Calculated properties

[r2SCAN+rVV10] ThBi2 [P4/nmm]: net magnetization = 0.00 μ_B/atom